DFT results

compound, case, method, remark, result
W(110) (clean surface), "reaction MoO2Cl2 → MoO2Cl* + Cl* at a full inhibitor layer of butanethiol (bound by BuSH → C4H9S* + ½ H2; 6.1 per nm²), less one molecule per cell,, 1.48 nm² surface unit cell, gas-phase pressure of 10 Pa", transition-state theory on optB88-vdW//r²SCAN+rVV10, "not checked against measurements; from a constrained structure, not a true saddle; the adsorbed precursor is ionized, so this holds only at about one per cell; the inhibitors move aside, over an unknown barrier; the reference layer relaxed to a lower form; the top may be a constrained point on the way into the layer; with estimated vibrations", log10 of the rate constant of the reaction from the adsorbed state in s⁻¹ (400 °C) 11.0
Cu(111) (clean surface), "reaction [C6H5N]H* + SiH2(NEt2)2 → [C6H5N]SiH2(NEt2)* + HNEt2 (SiH2(NEt2)2 = bis(diethylamino)silane) at a full inhibitor layer of aniline (bound by aniline → C6H6N* + ½ H2; 5.4 per nm²), less one molecule per cell,, 1.48 nm² surface unit cell, gas-phase pressure of 10 Pa", transition-state theory on optB88-vdW//r²SCAN+rVV10, not checked against measurements; a higher saddle may lie on the way; an unconfirmed saddle; with estimated vibrations, log10 of the rate constant of the reaction from the adsorbed state in s⁻¹ (250 °C) -11.3
bare TiN(100), "reaction [C2H6N]* + Ru(cymene)(chd) → [C2H6N]Ru(cymene)* + chd (Ru(cymene)(chd) = (1,3-cyclohexadiene)(p-cymene)ruthenium) at a full inhibitor layer of bis(dimethylamino)dimethylsilane (bound by SiMe2(NMe2)2 → SiC4H12N* + C2H6N*; 1.1 per nm²), 1.78 nm² cell, gas at 10 Pa", transition-state theory on rev-vdW-DF2//r²SCAN+rVV10, "not checked against measurements; from a constrained structure, not a true saddle; with estimated vibrations", log10 of the rate constant of the reaction from the adsorbed state in s⁻¹ (250 °C) -14.8
amorphous HfO2 with 6.7 OH per nm², "reaction O-[C4H12NSi]* + MoO2Cl2 → O-MoOCl2(O[C4H12NSi])* at a full inhibitor layer of bis(dimethylamino)dimethylsilane (bound by SiMe2(NMe2)2 + H* → SiC4H12N* + C2H7N; 1.7 per nm²), 1.19 nm² cell, gas at 10 Pa", transition-state theory on rev-vdW-DF2//r²SCAN+rVV10, not checked against measurements; an unconfirmed saddle; one patch of a glass that a learned potential made; with estimated vibrations, log10 of the rate constant of the reaction from the adsorbed state in s⁻¹ (400 °C) -4.3